IGZO in P2/m, oxygen-site selenium (SeO), Ga and Zn ordered in rows, charge +1, spin 1/2, on the O site with 2 Ga and 2 Zn at a mean 2.03 Å, about Cs symmetry, nucleus: In with 6 O at 2.12 to 2.27 Å, 3.44 Å from the atom with the most spin by hybrid DFT (HSE06) (remark: this charge is never the stable one; the isotropic part lacks core polarization) => indium-115 isotropic HFC constant -31.1 MHz, axial component of the ¹¹⁵In hyperfine tensor, (A∥ − a_iso)/2 -0.62 MHz
bixbyite indium oxide, indium-site cobalt (CoIn), charge 0, spin 2, on the In site with 6 O at a mean 2.18 Å, about S6 symmetry, nucleus: In with 6 O at 2.13 to 2.24 Å, 3.81 Å from the atom with the most spin, mean of 6 alike by r2SCAN on HSE06 geometries (remark: the isotropic part lacks core polarization) => indium-115 isotropic HFC constant -1.44 MHz, axial component of the ¹¹⁵In hyperfine tensor, (A∥ − a_iso)/2 0.75 MHz